| Crystal | Case | Functional | Remark | Energy of the transition state less that on the clean surface, both relative to the gas [eV] |
|---|---|---|---|---|
| elementary step CH3CH2OH* → CH3CHOH* + H* on Br-covered Mo(110) with 5.3 preadsorbed Br atoms per nm² | 1.12 nm² cell | rev-vdW-DF2 | this method missed its lab check on clean surfaces' barriers; the barrier may be too high, as the path starts above the reactants' lowest state; the layer rearranges into a higher form than its reference, and a lower one may exist | 0.41 |
| reaction H2* → 2 H* on Ru(0001) precovered with 0.6 cymene per nm² | 1.59 nm² cell, cymene: p-cymene | optB88-vdW//rev-vdW-DF2 | the same calculation in rev-vdW-DF2 missed its lab check on clean surfaces' barriers; the clean surface's cell may differ in width | 0.01 |
| H2* → 2 H* on Cp-precovered Rh(111) (2.5 Cp/nm²) | 1.57 nm² cell | rev-vdW-DF2 | this method missed its lab check on clean surfaces' barriers; the clean surface's cell may differ in width; the top lies below the separated reactants or products | 0.20 |
| H2* → 2 H* on B-precovered Ir(111) (23.3 B/nm²) | 1.03 nm² cell | RPBE//rev-vdW-DF2 | the search may have missed a lower arrangement of the layer; the clean surface's value is doubtful | 0.17 |